Simulation summary

DLPNO-CCSD(T)/CBS//B3LYP-D4 plus ωB97M-V/SMD solvation gives the breaking of the silicon-silicon bond in Si(SiH3)2(OH)-SiH3 (a molecular model of silicon) by the F⁻ ion in water (no further explicit waters, etchant at 1 mol/L, associative path) (remark: this method missed its lab check; the change with temperature is unreliable; with so few waters the separated reactants lie too high, so the etchant seems too reactive) a log₁₀(k_TST/s⁻¹) per bond (80 °C, [etchant] = 1 M) of 8.7.